DFT results

crystal	space group	theory	remark	net magnetic moment μ [μ_B/atom]
Cu3In3Ga2P2S6	P-42c	r2SCAN+rVV10	-	0.00
Ru4Si2Sr	Cmmm	DFT-r2SCAN	-	0.00
CuRu2Sn	P3	DFT-r2SCAN	-	0.00
Cl6CuFe2	Cc	r2SCAN+U+rVV10	-	0.00
C3Mo2Re	P-62m	DFT-r2SCAN	-	0.00
GeTa4	C2	DFT-r2SCAN	-	0.00
Fr2SbH	I4mm	r2SCAN+rVV10	-	0.00
CuGe2In2N5	Pna21	DFT-r2SCAN	-	0.00
Ho2(SO4)3	P2/c	r2SCAN+rVV10	4f moments left out	0.00
Mo3C2H	P-6m2	DFT-r2SCAN	-	0.00
Nb3P4	Cm	r2SCAN+rVV10	-	0.00
Zr3Se5	Fddd	r2SCAN+rVV10	-	0.00